First-principles data

| Compound | Case | Functional | Remark | ²⁵Mg quadrupolar coupling constant C_Q [MHz] | Voronoi spin population of the atom [electrons] |
|---|---|---|---|---|---|
| B1 MgO | V_Mg defect, charge +1, spin 3/2, about C2v symmetry, nucleus: Mg with 6 O at 2.01 to 2.23 Å, 2.23 Å from the atom with the most spin, mean of 3 alike | DD-PBE0 on HSE06 geometries | HSE06, which gave the structure, may spread the hole too far | 6.71 | 0.009 |
| alpha-quartz O2Si | Mg_Si–N_O, charge +1, spin 1, about C1 symmetry, nucleus: Mg with 4 O at 1.84 to 2.19 Å, part of the defect, 3.49 Å from the atom with the most spin | r2SCAN on HSE06 geometries | - | 22.3 | 0.000 |